Simulation summary

formula, symmetry, method, remark, energy relative to the composition-weighted average of FeCoPd2P2 and FeCoPd2As2 in their P-4m2 forms [meV atom⁻¹]
FeCoPd2AsP, "I2_12_12_1, no. 24", OFR2, doubtful: it includes the strain energy of another functional's geometry, 1.780